DFT results

1. orthorhombic LaScO<sub>3</sub> (space group No. 62), O self-interstitial, defect formation energy minimized over growth conditions: r2SCAN with HSE06 band edges defect formation energy of the +2 charge state for E<sub>F</sub> at the valence band edge 2.19 eV, defect formation energy of the +1 charge state for E<sub>F</sub> at the valence band edge 1.58 eV, defect formation energy of the 0 charge state for E<sub>F</sub> at the valence band edge 2.37 eV, defect formation energy of the -1 charge state for E<sub>F</sub> at the valence band edge 5.07 eV, defect formation energy of the -2 charge state for E<sub>F</sub> at the valence band edge 7.25 eV